Relaxed structures from a DFT study of a Ga vacancy near the interface of SiO2 on the polar faces of GaN

They can include metastable forms and reference structures, such as a clean host or a free molecule. Learned potentials proposed many of the starting structures, and made any amorphous part.

A periodic cell (Ga78H6N75O73Si33, charge +3), relaxed in r2SCAN:
265
Lattice="11.4786 0 0 -0.4415 11.4701 0 0.483 -0.349 25.1699" pbc="T T T"
N 2.281 8.891 0.422
N 8.407 7.217 0.487
N 4.558 11.141 0.605
N 9.311 4.189 0.713
N 3.192 5.749 0.723
N 5.367 8.014 0.701
N 1.855 0.481 0.845
N 6.197 4.908 0.764
N 0.084 6.515 0.814
N 10.675 9.606 0.794
N 7.682 10.364 0.838
N 10.274 1.213 0.902
N 7.148 1.944 0.901
N 0.993 3.478 0.853
N 4.06 2.756 0.995
Ga 10.165 7.801 1.142
Ga 1.907 7.122 1.188
Ga 4.049 9.381 1.211
Ga 3.683 0.904 1.335
Ga 11.067 4.703 1.258
Ga 7.957 5.456 1.253
Ga 7.147 8.567 1.305
Ga 0.998 10.116 1.297
Ga 6.719 0.127 1.368
Ga 8.924 2.432 1.428
Ga 4.949 6.22 1.399
Ga 0.528 1.707 1.485
Ga 5.839 3.206 1.524
Ga 2.729 4.034 1.468
Ga 9.409 10.916 1.472
N 1.881 7.097 3.222
N 10.175 7.824 3.205
N 4.055 9.336 3.213
N 6.718 0.135 3.341
N 3.642 0.911 3.336
N 11.102 4.724 3.309
N 8.002 5.513 3.268
Ga 0.082 6.554 3.314
N 7.141 8.546 3.278
N 0.979 10.088 3.261
N 0.548 1.694 3.419
N 8.911 2.454 3.394
N 5.828 3.209 3.45
N 2.726 4.028 3.429
N 4.896 6.265 3.38
N 9.376 10.862 3.41
Ga 9.32 4.257 3.927
Ga 8.451 7.276 3.905
Ga 5.361 8.071 3.915
Ga 10.714 9.571 3.904
Ga 1.882 0.384 3.952
Ga 10.251 1.184 3.998
Ga 7.146 1.908 3.997
Ga 4.049 2.69 3.996
Ga 0.963 3.48 3.975
Ga 6.253 5.011 3.989
Ga 3.108 5.833 4.003
Ga 2.313 8.86 3.974
Ga 7.594 10.329 3.951
Ga 4.509 11.091 3.951
N 1.872 0.374 5.918
N 7.135 1.918 5.944
N 0.98 3.433 5.923
N 9.326 4.255 5.903
N 8.467 7.266 5.892
N 5.386 8.042 5.904
N 2.348 8.888 5.861
N 10.731 9.571 5.877
N 7.615 10.32 5.926
N 4.543 11.097 5.925
N 10.259 1.179 5.963
N 4.053 2.696 5.96
N 6.241 5.014 5.951
N 3.058 5.85 6.111
Ga 8.874 2.413 6.542
Ga 4.043 9.303 6.536
Ga 1.044 10.028 6.545
Ga 9.376 10.861 6.542
Ga 6.727 0.125 6.573
Ga 3.637 0.861 6.554
Ga 0.579 1.598 6.572
Ga 5.832 3.212 6.575
Ga 2.715 3.882 6.623
Ga 11.035 4.37 6.648
Ga 8.002 5.507 6.613
Ga 4.978 6.31 6.649
Ga 9.991 8.05 6.638
Ga 7.107 8.572 6.581
N 1.94 6.421 6.732
N 1.953 6.609 8.003
N 6.773 0.114 8.534
N 3.644 0.856 8.515
N 0.599 1.643 8.527
N 8.915 2.427 8.465
N 5.847 3.203 8.519
N 2.725 3.926 8.533
N 11.123 4.651 8.489
N 10.262 7.786 8.473
N 7.198 8.538 8.542
N 4.148 9.283 8.535
N 1.007 10.063 8.548
N 9.441 10.783 8.492
N 8.037 5.485 8.563
N 5.034 6.257 8.584
Ga 0.135 6.476 8.899
Ga 10.261 1.149 9.041
Ga 4.08 2.658 9.108
Ga 7.163 1.918 9.162
Ga 9.334 4.178 9.172
Ga 3.318 5.655 9.192
Ga 8.481 7.252 9.234
Ga 2.42 9.033 9.229
Ga 7.681 10.323 9.194
Ga 4.571 11.12 9.159
Ga 1.908 0.407 9.264
Ga 0.99 3.401 9.259
Ga 6.287 4.94 9.284
Ga 5.471 8.017 9.267
Ga 10.754 9.547 9.255
N 0.272 6.512 10.755
N 10.242 1.163 10.907
N 4.003 2.736 10.979
N 7.138 1.936 11.1
N 9.374 4.186 11.081
N 3.24 5.749 11.081
N 2.404 8.792 11.097
N 7.758 10.342 11.131
N 4.546 11.131 11.133
N 0.913 3.407 11.24
N 8.532 7.251 11.174
N 1.94 0.396 11.298
N 6.235 4.928 11.272
N 5.504 8.036 11.263
N 10.806 9.466 11.258
Ga 11.13 4.835 11.588
Ga 4.171 9.333 11.592
Ga 6.822 0.142 11.741
Ga 8.933 2.395 11.697
Ga 10.383 7.566 11.662
Ga 9.54 10.892 11.719
Ga 3.773 1.032 11.808
Ga 0.429 1.54 11.77
Ga 5.738 3.093 11.783
Ga 2.739 3.976 11.823
Ga 8.033 5.433 11.794
Ga 1.91 6.978 11.756
Ga 7.3 8.598 11.93
Ga 4.939 6.242 11.983
Ga 1.097 10.036 11.955
O 10.666 6.078 12.99
O 10.994 0.326 13.191
O 4.912 2.005 13.223
H 2.773 3.972 13.341
H 1.653 6.934 13.254
O 8.935 1.945 13.441
O 6.204 11.211 13.453
O 8.244 5.3 13.561
O 7.451 8.884 13.712
O 1.531 9.776 13.662
O 4.841 6.324 13.784
Si 9.673 5.583 14.23
Si 9.842 0.911 14.281
Si 7.103 10.303 14.441
O 8.535 11.081 14.726
Si 5.012 2.417 14.838
O 6.114 3.628 14.832
O 3.223 8.071 14.815
O 10.252 4.231 14.862
Si 2.445 9.485 14.955
O 3.597 10.639 14.967
Si 3.966 6.659 15.114
O 3.564 2.919 15.331
O 2.84 5.483 15.298
O 9.702 6.818 15.262
O 10.609 1.675 15.467
O 5.496 1.187 15.749
O 1.041 3.466 15.656
O 6.137 10.214 15.744
Si 10.949 3.207 15.913
Si 2.535 4.02 15.934
O 7.423 5.86 15.987
Si 4.778 11.072 16.006
Si 6.826 4.333 16.127
O 1.591 9.511 16.304
Si 8.576 6.953 16.416
O 4.815 6.802 16.514
O 8.254 8.535 16.609
O 7.956 3.315 16.659
O 10.557 9.881 16.843
O 5.656 4.46 17.246
O 10.39 3.394 17.43
O 2.651 4.126 17.512
Si 0.54 9.581 17.511
Si 9.075 9.655 17.472
O 4.247 10.81 17.503
O 8.161 10.978 17.653
Si 5.307 5.944 17.832
O 9.161 6.481 17.845
Si 8.861 3.218 18.015
O 0.542 8.161 18.309
O 0.974 10.787 18.521
O 6.642 6.44 18.648
O 8.623 1.828 18.78
Si 2.784 4.88 18.918
O 4.102 5.832 18.894
Si 4.921 -0.173 19.035
Si 8.057 0.327 18.962
Si 8.171 5.979 19.034
O 9.41 9.19 18.995
O 6.467 0.277 19.12
O 8.388 4.371 19.06
O 1.494 5.807 19.217
O 4.041 1.162 19.313
Si 1.017 7.303 19.601
Si 1.235 -0.126 20.041
O 2.954 3.673 19.955
O 4.08 10.045 20.018
O 1.661 1.423 20.25
Si 3.145 2.112 20.282
O 2.286 8.064 20.251
Si 9.466 10.107 20.34
O 8.195 11.096 20.314
O 8.625 6.626 20.436
O 10.741 11.089 20.471
O 11.264 7.135 20.672
Si 2.899 9.396 20.93
O 1.734 10.509 21.057
Si 9.787 7.375 21.276
O 9.495 8.959 21.47
O 3.928 2.216 21.697
O 5.318 0.057 22.331
O 3.235 8.942 22.475
Si 4.808 1.495 22.811
O 9.652 6.755 22.812
O 5.699 8.971 23.444
O 4.877 4.457 23.506
O 6.027 2.239 23.605
O 9.731 2.24 23.619
O 11.04 4.599 23.639
O 2.281 5.045 23.599
O 6.931 6.566 23.643
O 1.081 7.674 23.557
O 1.091 1.227 23.75
O 8.325 4.447 23.651
O 7.76 -0.228 23.812
O 4.238 6.908 23.808
O 8.29 8.64 23.816
Si 2.263 8.736 23.758
Ga 5.574 10.718 23.762
O 9.887 10.659 23.832
Ga 0.731 5.928 23.897
Si 8.49 7.051 23.895
O 1.598 10.223 23.867
O 3.682 1.048 23.973
Ga 6.565 4.01 23.952
Ga 10.822 0.905 24.072
Si 9.738 3.773 24.05
Si 3.747 5.38 24.083
Si 5.697 7.558 24.087
Si 2.285 0.301 24.245
Si 8.413 10.175 24.223
H 11.103 9.414 24.949
H 7.594 1.566 25.043
H 1.525 3.058 24.999
H 4.608 2.443 25.147

A periodic cell (Ga78H6N75O73Si33, charge +1), relaxed in r2SCAN:
265
Lattice="11.4786 0 0 -0.4415 11.4701 0 0.483 -0.349 25.1699" pbc="T T T"
N 8.405 7.226 0.507
N 2.251 8.871 0.459
N 4.539 11.14 0.621
N 9.323 4.208 0.723
N 0.059 6.511 0.736
N 5.355 8.021 0.718
N 6.179 4.916 0.783
N 3.151 5.777 0.774
N 10.663 9.586 0.828
N 7.671 10.371 0.841
N 1.838 0.49 0.859
N 10.265 1.213 0.912
N 7.137 1.951 0.903
N 0.966 3.507 0.897
N 4.038 2.768 1.012
Ga 10.189 7.762 1.244
Ga 4.02 9.372 1.234
Ga 7.95 5.46 1.269
Ga 1.804 7.101 1.301
Ga 7.144 8.569 1.322
Ga 0.982 10.117 1.325
Ga 6.71 0.133 1.383
Ga 3.666 0.914 1.359
Ga 8.921 2.448 1.434
Ga 11.062 4.771 1.37
Ga 4.923 6.229 1.426
Ga 0.513 1.729 1.505
Ga 5.823 3.209 1.54
Ga 2.708 4.05 1.509
Ga 9.404 10.91 1.484
N 10.17 7.797 3.242
N 4.034 9.334 3.232
N 6.705 0.135 3.346
N 3.629 0.923 3.348
N 11.074 4.744 3.343
N 7.979 5.511 3.265
N 1.778 7.078 3.33
N 7.127 8.554 3.279
N 0.974 10.092 3.285
N 0.537 1.706 3.431
N 8.897 2.444 3.389
N 4.874 6.277 3.398
N 9.372 10.859 3.413
N 5.813 3.208 3.459
N 2.714 4.048 3.463
Ga -0.004 6.542 3.943
Ga 8.428 7.275 3.931
Ga 5.358 8.079 3.937
Ga 10.699 9.556 3.931
Ga 1.864 0.395 3.969
Ga 10.241 1.181 4.016
Ga 7.139 1.91 4.012
Ga 4.032 2.707 4.021
Ga 0.937 3.498 4.008
Ga 9.292 4.245 3.953
Ga 6.238 5.015 3.996
Ga 3.086 5.86 4.046
Ga 2.293 8.844 3.99
Ga 7.591 10.331 3.963
Ga 4.496 11.099 3.96
N 1.854 0.4 5.925
N 0.937 3.529 5.94
N 9.303 4.231 5.903
N 6.225 5.011 5.948
N 8.455 7.263 5.89
N 5.414 8.06 5.912
N 2.38 8.909 5.898
N 10.736 9.491 5.881
N 7.619 10.326 5.921
N 4.538 11.122 5.926
N 10.26 1.147 5.965
N 7.14 1.924 5.951
N 4.027 2.735 5.976
N 3.069 5.966 6.182
Ga 10.29 7.669 6.436
Ga 8.913 2.434 6.535
Ga 11.064 4.827 6.468
Ga 1.006 10.046 6.545
Ga 9.41 10.782 6.53
Ga 6.744 0.133 6.57
Ga 3.62 0.888 6.553
Ga 0.552 1.684 6.559
Ga 5.828 3.215 6.575
Ga 2.675 3.95 6.628
Ga 8.004 5.502 6.582
Ga 7.185 8.558 6.572
Ga 4.101 9.327 6.557
Ga 5.013 6.327 6.661
N 2.073 6.743 6.755
N 2.081 6.879 8.14
N 11.158 4.698 8.42
N 10.303 7.759 8.413
N 6.776 0.114 8.53
N 3.651 0.868 8.505
N 0.613 1.647 8.512
N 8.93 2.428 8.46
N 5.853 3.204 8.518
N 2.732 3.961 8.534
N 8.051 5.483 8.542
N 7.226 8.54 8.534
N 4.166 9.283 8.536
N 1.028 10.049 8.525
N 9.451 10.781 8.479
N 5.06 6.255 8.59
Ga 0.18 6.489 8.902
Ga 10.276 1.143 9.007
Ga 7.178 1.921 9.141
Ga 4.075 2.675 9.089
Ga 9.388 4.196 9.104
Ga 2.382 8.801 9.059
Ga 4.561 11.11 9.132
Ga 1.914 0.371 9.218
Ga 0.973 3.429 9.188
Ga 3.322 5.687 9.192
Ga 8.541 7.257 9.168
Ga 5.506 8.018 9.24
Ga 10.76 9.507 9.168
Ga 7.694 10.323 9.169
Ga 6.314 4.942 9.27
N 0.295 6.5 10.767
N 10.253 1.153 10.881
N 4.012 2.729 10.966
N 9.392 4.183 11.04
N 2.396 8.744 10.996
N 7.148 1.928 11.085
N 3.262 5.734 11.091
N 8.549 7.247 11.142
N 7.766 10.341 11.113
N 4.551 11.119 11.113
N 0.922 3.401 11.198
N 5.515 8.03 11.244
N 10.818 9.454 11.211
N 1.949 0.378 11.262
N 6.252 4.921 11.265
Ga 4.142 9.308 11.477
Ga 11.142 4.825 11.558
Ga 10.397 7.565 11.62
Ga 6.825 0.131 11.71
Ga 0.449 1.535 11.707
Ga 8.949 2.392 11.657
Ga 9.563 10.877 11.671
Ga 3.77 1.015 11.76
Ga 5.748 3.086 11.755
Ga 2.739 3.965 11.797
Ga 8.058 5.429 11.752
Ga 1.93 6.973 11.75
Ga 7.312 8.594 11.893
Ga 1.126 9.998 11.863
Ga 4.957 6.239 11.966
O 10.682 6.055 12.986
O 10.994 0.301 13.17
O 4.913 2.005 13.213
H 2.74 3.931 13.32
H 1.696 6.938 13.254
O 8.968 1.966 13.416
O 6.229 11.266 13.444
O 8.248 5.299 13.534
O 1.596 9.755 13.584
O 7.449 8.908 13.683
O 4.848 6.334 13.78
Si 9.856 0.908 14.244
Si 9.675 5.577 14.204
Si 7.108 10.326 14.41
O 8.535 11.098 14.734
Si 5.01 2.405 14.818
O 6.112 3.618 14.837
O 10.232 4.239 14.888
O 3.225 8.066 14.864
Si 2.444 9.482 14.92
O 3.587 10.642 14.978
Si 3.977 6.655 15.108
O 9.692 6.816 15.242
O 3.567 2.908 15.334
O 2.853 5.477 15.3
O 10.623 1.668 15.442
O 1.039 3.47 15.652
O 6.139 10.215 15.717
O 5.49 1.185 15.752
Si 10.948 3.196 15.899
Si 2.538 4.014 15.921
O 7.424 5.837 15.986
Si 4.783 11.067 15.997
Si 6.828 4.311 16.126
O 1.542 9.525 16.246
Si 8.575 6.936 16.401
O 4.829 6.78 16.516
O 8.239 8.514 16.61
O 7.957 3.293 16.662
O 10.535 9.878 16.855
O 5.668 4.437 17.258
O 10.397 3.361 17.428
O 2.648 4.118 17.505
Si 0.534 9.58 17.487
Si 9.051 9.639 17.471
O 4.271 10.795 17.504
O 8.133 10.959 17.66
Si 5.315 5.924 17.831
O 9.166 6.464 17.831
Si 8.868 3.199 18.011
O 0.552 8.164 18.297
O 0.985 10.783 18.497
O 6.65 6.421 18.651
O 8.623 1.812 18.784
Si 2.783 4.871 18.91
O 4.108 5.813 18.894
Si 4.916 -0.182 19.037
Si 8.047 0.315 18.971
Si 8.184 5.965 19.027
O 9.38 9.167 18.992
O 6.458 0.281 19.143
O 8.404 4.357 19.055
O 1.498 5.808 19.203
O 4.029 1.154 19.298
Si 1.018 7.303 19.596
O 2.942 3.661 19.947
Si 1.233 -0.14 20.021
O 4.069 10.043 20.025
O 1.657 1.408 20.238
O 2.289 8.057 20.246
Si 3.139 2.101 20.279
Si 9.459 10.09 20.332
O 8.188 11.081 20.318
O 8.635 6.615 20.428
O 10.733 11.076 20.424
O 11.258 7.132 20.656
Si 2.892 9.387 20.946
O 1.715 10.49 21.045
Si 9.787 7.363 21.287
O 9.503 8.951 21.466
O 3.928 2.202 21.686
O 5.295 0.047 22.357
O 3.227 8.938 22.484
Si 4.797 1.494 22.826
O 9.631 6.757 22.815
O 1.082 7.668 23.52
O 5.688 8.966 23.453
O 6.023 2.249 23.589
O 9.724 2.246 23.639
O 4.846 4.453 23.582
O 11.015 4.606 23.569
O 2.268 5.047 23.612
O 1.08 1.213 23.745
O 8.312 4.44 23.671
O 6.926 6.572 23.663
O 7.741 -0.234 23.809
O 4.228 6.91 23.828
O 8.288 8.647 23.813
Si 2.255 8.719 23.781
Ga 5.554 10.71 23.795
O 9.871 10.67 23.829
Ga 0.708 5.924 23.936
Si 8.488 7.06 23.924
O 1.617 10.222 23.879
O 3.663 1.069 23.981
Ga 6.55 4.019 23.99
Ga 10.813 0.911 24.1
Si 9.742 3.785 24.064
Si 3.714 5.393 24.139
Si 5.687 7.558 24.113
Si 8.402 10.18 24.234
Si 2.275 0.303 24.265
H 7.582 1.574 25.046
H 1.489 3.122 25.042
H 11.096 9.356 24.98
H 4.565 2.465 25.164

A periodic cell (Ga78H6N75O73Si33, charge +4, net moment 1 μB), relaxed in HSE06:
265
Lattice="11.4786 0 0 -0.4415 11.4701 0 0.483 -0.349 25.1699" pbc="T T T"
N 2.294 8.874 0.44
N 8.411 7.207 0.479
N 4.563 11.123 0.638
N 9.301 4.162 0.708
N 3.208 5.726 0.714
N 5.373 8.006 0.713
N 6.202 4.888 0.758
N 10.695 9.598 0.821
N 1.867 0.447 0.882
N 10.281 1.202 0.92
N 7.148 1.925 0.917
N 1.008 3.448 0.857
N 0.084 6.492 0.884
N 7.693 10.349 0.86
N 4.064 2.738 1.01
Ga 1.922 7.096 1.147
Ga 10.157 7.798 1.131
Ga 11.063 4.653 1.224
Ga 7.961 5.443 1.238
Ga 4.056 9.365 1.213
Ga 7.158 8.553 1.302
Ga 1.018 10.085 1.321
Ga 6.727 0.11 1.379
Ga 3.693 0.892 1.354
Ga 8.923 2.412 1.435
Ga 4.965 6.206 1.383
Ga 0.537 1.683 1.499
Ga 5.841 3.192 1.526
Ga 2.737 4.02 1.468
Ga 9.419 10.905 1.482
Ga 0.063 6.51 3.173
N 1.875 7.054 3.194
N 10.177 7.81 3.199
N 11.097 4.682 3.286
N 8.01 5.501 3.256
N 7.155 8.539 3.276
N 4.042 9.31 3.271
N 1.016 10.032 3.333
N 6.716 0.114 3.357
N 3.646 0.908 3.361
N 0.568 1.667 3.438
N 8.909 2.429 3.4
N 2.731 4.038 3.441
N 4.919 6.266 3.364
N 9.397 10.844 3.424
N 5.826 3.199 3.453
Ga 9.32 4.237 3.914
Ga 8.461 7.26 3.896
Ga 5.393 8.061 3.914
Ga 2.32 8.751 3.92
Ga 10.713 9.536 3.914
Ga 1.897 0.358 3.964
Ga 10.26 1.172 4.001
Ga 7.141 1.895 3.996
Ga 4.047 2.699 4.013
Ga 0.964 3.47 3.969
Ga 6.266 4.999 3.973
Ga 3.139 5.844 3.963
Ga 7.608 10.319 3.952
Ga 4.509 11.087 3.956
N 1.901 0.267 5.932
N 7.104 1.907 5.941
N 0.982 3.435 5.916
N 9.302 4.233 5.888
N 6.241 5.015 5.932
N 8.467 7.257 5.882
N 5.424 8.063 5.896
N 10.75 9.531 5.885
N 7.625 10.327 5.924
N 4.494 11.076 5.931
N 10.276 1.177 5.963
N 4.003 2.76 5.974
N 3.034 6.096 6.073
N 2.366 8.462 6.081
Ga 8.853 2.395 6.535
Ga 9.383 10.866 6.548
Ga 6.72 0.12 6.58
Ga 3.627 0.903 6.579
Ga 0.608 1.571 6.575
Ga 5.81 3.223 6.574
Ga 2.671 4.032 6.623
Ga 10.994 4.297 6.649
Ga 8.001 5.499 6.612
Ga 5.023 6.33 6.623
Ga 7.142 8.578 6.587
Ga 4.169 9.313 6.624
Ga 0.989 9.991 6.648
N 2.307 7.164 6.679
Ga 9.957 8.046 6.664
N 2.027 7.081 8.064
N 8.919 2.446 8.45
N 6.766 0.132 8.525
N 3.641 0.9 8.514
N 0.616 1.659 8.514
N 5.839 3.228 8.507
N 2.706 4.019 8.52
N 11.138 4.689 8.455
N 5.015 6.288 8.547
N 10.263 7.798 8.479
N 7.211 8.554 8.535
N 9.447 10.796 8.485
N 8.027 5.503 8.551
N 4.161 9.32 8.554
N 1.018 10.076 8.572
Ga 0.164 6.506 8.878
Ga 10.271 1.167 9.032
Ga 4.059 2.716 9.095
Ga 2.382 8.84 9.125
Ga 7.156 1.94 9.154
Ga 9.331 4.204 9.162
Ga 3.277 5.743 9.168
Ga 8.483 7.263 9.244
Ga 7.681 10.346 9.194
Ga 4.555 11.15 9.169
Ga 1.921 0.403 9.276
Ga 0.993 3.423 9.251
Ga 6.268 4.965 9.279
Ga 5.483 8.038 9.266
Ga 10.756 9.562 9.273
N 0.27 6.525 10.734
N 10.244 1.18 10.89
N 3.992 2.765 10.961
N 2.39 8.789 11.038
N 7.131 1.958 11.084
N 9.371 4.206 11.06
N 3.234 5.786 11.056
N 7.757 10.367 11.12
N 4.537 11.153 11.125
N 0.906 3.423 11.22
N 8.526 7.27 11.171
N 5.496 8.062 11.243
N 1.942 0.412 11.287
N 6.227 4.953 11.257
N 10.802 9.48 11.255
Ga 4.137 9.349 11.527
Ga 11.126 4.853 11.576
Ga 6.814 0.163 11.732
Ga 8.931 2.411 11.678
Ga 10.38 7.579 11.657
Ga 9.541 10.913 11.716
Ga 3.768 1.06 11.799
Ga 0.429 1.552 11.76
Ga 5.728 3.115 11.768
Ga 2.731 4.01 11.799
Ga 8.029 5.45 11.786
Ga 1.906 7.007 11.752
Ga 7.289 8.625 11.921
Ga 1.116 10.036 11.924
Ga 4.928 6.27 11.977
O 10.655 6.091 12.974
O 10.992 0.355 13.169
O 4.895 2.033 13.202
H 1.625 6.939 13.249
H 2.763 4.023 13.322
O 8.945 1.968 13.416
O 6.204 11.251 13.443
O 8.249 5.3 13.545
O 1.574 9.777 13.624
O 7.434 8.922 13.694
O 4.805 6.352 13.772
Si 9.669 5.591 14.225
Si 9.841 0.935 14.264
Si 7.097 10.339 14.426
O 8.536 11.104 14.694
Si 4.99 2.422 14.827
O 6.097 3.624 14.84
O 10.256 4.25 14.862
O 3.179 8.053 14.852
Si 2.432 9.481 14.955
O 3.595 10.616 14.986
Si 3.946 6.656 15.121
O 3.538 2.918 15.305
O 2.834 5.472 15.302
O 9.68 6.823 15.256
O 10.605 1.692 15.449
O 5.461 1.189 15.731
O 1.028 3.472 15.67
O 6.143 10.244 15.732
Si 10.938 3.216 15.914
Si 2.524 4.014 15.938
O 7.418 5.838 15.986
Si 4.773 11.076 16.008
Si 6.814 4.317 16.137
O 1.543 9.533 16.278
Si 8.561 6.936 16.42
O 4.808 6.783 16.514
O 8.234 8.512 16.631
O 7.939 3.298 16.668
O 10.528 9.862 16.855
O 5.649 4.448 17.254
O 10.371 3.385 17.428
O 2.656 4.107 17.515
Si 0.517 9.572 17.503
Si 9.053 9.633 17.489
O 4.266 10.819 17.513
O 8.141 10.954 17.675
Si 5.298 5.931 17.834
O 9.148 6.453 17.843
Si 8.848 3.202 18.018
O 0.546 8.148 18.297
O 0.947 10.77 18.523
O 6.634 6.422 18.652
O 8.617 1.812 18.784
Si 2.782 4.862 18.918
O 4.095 5.815 18.897
Si 4.925 -0.18 19.048
Si 8.052 0.314 18.978
Si 8.16 5.956 19.031
O 9.403 9.177 19.009
O 8.378 4.351 19.068
O 6.465 0.267 19.159
O 1.491 5.79 19.216
O 4.043 1.15 19.339
Si 1.012 7.286 19.585
Si 1.223 -0.144 20.039
O 2.946 3.657 19.961
O 4.072 10.033 20.022
O 2.278 8.044 20.247
O 1.656 1.401 20.254
Si 3.133 2.098 20.288
Si 9.461 10.097 20.346
O 8.197 11.091 20.33
O 8.622 6.607 20.432
O 10.737 11.072 20.489
O 11.262 7.125 20.668
Si 2.886 9.377 20.916
O 1.723 10.485 21.051
Si 9.78 7.365 21.257
O 9.487 8.944 21.474
O 3.891 2.198 21.722
O 5.323 0.06 22.347
O 3.215 8.918 22.469
Si 4.789 1.486 22.822
O 9.646 6.752 22.805
O 4.902 4.486 23.47
O 5.68 8.971 23.472
O 5.991 2.237 23.633
O 9.751 2.227 23.616
O 8.325 4.428 23.648
O 2.295 5.035 23.604
O 1.085 7.655 23.618
O 11.04 4.591 23.677
O 6.931 6.565 23.653
O 1.104 1.205 23.803
Ga 0.742 5.905 23.845
O 4.233 6.913 23.831
O 8.274 8.637 23.83
Si 2.273 8.72 23.763
Ga 5.585 10.719 23.763
O 7.766 -0.233 23.856
Ga 6.567 3.994 23.937
Si 8.489 7.051 23.885
O 1.605 10.199 23.898
O 9.894 10.642 23.875
O 3.689 1.014 24.004
Si 9.731 3.753 24.049
Ga 10.83 0.89 24.08
Si 3.765 5.374 24.071
Si 5.7 7.554 24.095
Si 8.418 10.164 24.247
Si 2.295 0.272 24.277
H 1.55 3.002 25.007
H 11.138 9.422 24.98
H 7.593 1.541 25.061
H 4.619 2.411 25.162
